Simulation summary

Task: estimate the HSE06 hybrid DFT result for the point defect N(Sb) in ordered AlSb0.125As0.875 [F-43m] (ordered alloy, chemical potentials referenced to the elemental phases) (remark: not checked against measurements).
Answer: formation energy with Fermi level in mid gap -0.77 eV, most stable charge with Fermi level in mid gap 0.00 e and formation energy with Fermi level at valence band top (charge 0) -0.77 eV